{"compound": "Sr₃NiAs₂O₉", "space_group": "P3̄m1, #164", "method": "DFT-r2SCAN", "ΔEf [eV atom⁻¹]": -2.19}
{"compound": "Pt₅Co₂SiGe₃", "space_group": "P3m1, #156", "method": "MACE-MPA-0 (machine-learned potential)", "ΔEf [eV atom⁻¹]": -0.25}
{"compound": "KBaMo₆Te₆", "space_group": "P6̄, #174", "method": "DFT-r2SCAN", "ΔEf [eV atom⁻¹]": -0.67}
{"compound": "Sr2Se3", "space_group": "P-1", "method": "DFT-PBEsol", "ΔEf [eV atom⁻¹]": -1.57}